First-principles data

Crystal  Space group  Functional  Result
Ba3InN  C2/m  r2SCAN meta-GGA  formation energy per atom -0.6 eV atom⁻¹
Sr7MgAl16Si16O64  P1  r2SCAN meta-GGA  volume per atom 13 A^3/atom
As2Te2S  P21/c  r2SCAN+rVV10  calculated bandgap 0.8 eV
SrCu4Sn2  I4/mcm  GGA-PBEsol  formation energy per atom -0.2 eV atom⁻¹